hafnium aluminum nitride (Hf5Al2N3) (No. 166)
functional: PBEsol
minimum optical phonon frequency ω_min at the Γ point (imaginary modes negative): 53.19 cm-1

La1 O12 Sb2 Sn2 Y1 (No. 157), biaxial ε∥ = +2.25%, (0001) plane
functional: r2SCAN
electron effective mass m*: 0.51 m_e

S5 Se1 Te1 Zn7 (No. 160)
functional: HSE06
lattice parameter along the a axis: 3.935 Å
cell length c: 67.71 Å
density: 4.523 g/cc
mean nearest-neighbor separation: 2.377 Å
shortest S nearest-neighbour distance: 2.334 Å
longest S–neighbour distance in the first coordination sphere: 2.388 Å

RhCo2Cu2Al (Imm2)
functional: r2SCAN
spin polarization around the Fermi energy: -52.96 %
maximum local spin moment: 1.935 μB

tetragonal silver indium diselenide, biaxial ε∥ = -0.5%, (110) plane
functional: HSE06
calculated minimum direct band gap: 0.985 eV
energy relative to the unstrained structure: 0.342 meV per atom
mean in-plane stress σ∥ (positive = tensile): -0.392 GPa
measured: unstrained AgInSe2 (chalcopyrite, I-42d): band gap 1.24 eV (300 K)

niobium molybdenum selenide (NbMoSe4) (No. 164)
functional: GFN1-xTB (tight binding)
remark: doubtful: it relaxed to a cell whose proportions differ from the given one's by over 8%
volume: 18.7 Å3/atom

TaCoNiGa intermetallic (No. 216)
functional: PBEsol
volume: 12.7 Å3/atom

Al1 As2 Ga2 P1 (No. 156), 3 GPa
functional: HSE06
calculated Eg: 1.92 eV

chromium rhodium telluride (CrRh2Te4) (No. 12), biaxial ε∥ = -3%, (100) plane
functional: vdW-DF2
DOS within ~0.2 eV of EF: 0.601 states/eV per atom
spin polarization around the Fermi energy: -11.39 %
maximum local spin moment: 2.774 μB

Sr2CdH6 (P-3m1)
functional: r2SCAN
calculated minimum direct band gap: 1.904 eV

cesium platinum oxide (Cs4PtO4) (No. 12), biaxial ε∥ = -3%, (001) plane
functional: PBEsol
volume: 22.6 Å3/atom

Na6HgSn2 intermetallic (No. 12)
functional: revTPSS
remark: doubtful: it includes the strain energy of another functional's geometry
formation energy from the elements: -0.22 eV/atom